First-principles data

Within DFT (PBE), Nb4WSi (space group P4/mcc) (on the lattice of Nb4FeSi) is found to have a mean distance to the nearest neighbour of 2.567 Å and a mean distance from the W site to its 10 nearest neighbours of 2.695 Å.
Within r2SCAN meta-GGA, MgAl2O4 spinel (space group Fd-3m, cubic) is found to have an electron effective mass of 0.39 m_e.